First-principles data

When ScInAl2N4 (I-4) is calculated with GGA-PBEsol, the lattice constant a is 4.685 angstrom and the unit cell dimension c is 9.072 angstrom.

When InAgSSe (R3m) is calculated with GGA-PBEsol, the lattice constant a is 3.853 angstrom and the unit cell dimension c is 19.05 angstrom.

We ran GGA-PBEsol on HfZrO4 (P-4m2) (under -1% of biaxial strain in the (001) plane) and found that its lattice constant a is 3.533 angstrom and its unit cell dimension c is 5.188 angstrom.

We ran GGA-PBEsol on BiIn2 (P63/mmc) and found that its lattice constant a is 5.404 angstrom, its unit cell dimension c is 6.607 angstrom, its volumetric mass density is 8.719 g/cm^3, its average distance from each atom to its closest neighbor is 3.181 angstrom and its separation of the closest pair of atoms is 3.120 angstrom. As measured, it has a = 5.496, c = 6.579 Å (C7).

We ran GGA-PBEsol on a Fe_Co center (site 3 of 3) in Co4WTa (P-6m2) (12.5% Fe substitution) and found that its lattice constant a is 4.666 angstrom, its unit cell dimension c is 7.587 angstrom, its ⟨dNN⟩ (dopant site, 6-fold coordination) is 2.328 angstrom and its per-atom volume change ΔV/V0 is 0.302 %.

We ran GGA-PBE on Pb substituting for In (next to 1 As and 3 P) in In2PAs (R3m) (1 in 14) and found that its lattice constant a is 4.317 angstrom and its ⟨dNN⟩ (dopant site, 4-fold coordination) is 2.761 angstrom.

We ran r²SCAN on a Cd_Ag center in Ag2Pt3 (C2/m) (12.5% Cd substitution) and found that its lattice constant a is 8.755 angstrom, its cell parameter along the b axis is 4.028 angstrom, its unit cell dimension c is 6.224 angstrom, its ⟨dNN⟩ (dopant site, 12-fold coordination) is 2.849 angstrom and its per-atom volume change ΔV/V0 is 0.587 %.

We ran GGA-PBEsol on a Bi_Se center in MnCdSeTe (Cm) (1 of 8 replaced) and found that its lattice constant a is 7.514 angstrom, its cell parameter along the b axis is 4.375 angstrom, its unit cell dimension c is 7.487 angstrom, its ⟨dNN⟩ (dopant site, 4-fold coordination) is 2.776 angstrom and its per-atom volume change ΔV/V0 is 1.417 %.

When 3R-MoTe2 is calculated with rev-vdW-DF2, the lattice constant a is 3.540 angstrom and the unit cell dimension c is 21.13 angstrom.

When Sb substituting for Ti (site 1 of 2) in BaSr2Ti3O9 (P-3m1) (1 in 9) is calculated with GGA-PBE, the lattice constant a is 5.636 angstrom, the unit cell dimension c is 6.894 angstrom, the ⟨dNN⟩ (dopant site, 6-fold coordination) is 1.993 angstrom and the per-atom volume change ΔV/V0 is 1.439 %.

We ran r²SCAN on RuHfSr2O6 (C2/m) and found that its lattice constant a is 9.798 angstrom, its cell parameter along the b axis is 5.653 angstrom, its unit cell dimension c is 5.703 angstrom and its conventional unit cell angle β is 125.5 degrees.

When a Si_As center in HgK4PAs (R3m) (1 of 4 replaced) is calculated with GGA-PBEsol, the lattice constant a is 5.651 angstrom, the unit cell dimension c is 27.35 angstrom, the mean dopant–nearest-neighbour distance is 2.436 angstrom and the per-atom volume change ΔV/V0 is 0.640 %.

When Ta3NbSi4 (Pmm2) is calculated with GGA-PBE, the lattice constant a is 3.247 angstrom, the cell parameter along the b axis is 7.992 angstrom, the unit cell dimension c is 4.963 angstrom, the volumetric mass density is 9.644 g/cm^3, the average distance from each atom to its closest neighbor is 2.666 angstrom and the average distance from Nb to its 12 nearest neighbors is 2.863 angstrom.

We ran r²SCAN on Pb2SSe (C2/m) and found that its lattice constant a is 14.26 angstrom, its cell parameter along the b axis is 4.296 angstrom, its unit cell dimension c is 7.439 angstrom and its conventional unit cell angle β is 99.99 degrees.

We ran GGA-PBEsol on a P_O center (site 1 of 2) in ThHfSi2O8 (I-4m2) (1 of 24 replaced) and found that its lattice constant a is 6.925 angstrom, its unit cell dimension c is 6.230 angstrom, its mean dopant–nearest-neighbour distance is 2.113 angstrom and its per-atom volume change ΔV/V0 is 3.283 %.

We ran r²SCAN on a Ga_Sn center (site 1 of 2) in Sn2CdBeP4 (I-4) (1 of 8 replaced) and found that its lattice constant a is 5.594 angstrom, its unit cell dimension c is 11.33 angstrom, its ⟨dNN⟩ (dopant site, 4-fold coordination) is 2.374 angstrom and its per-atom volume change ΔV/V0 is -1.688 %.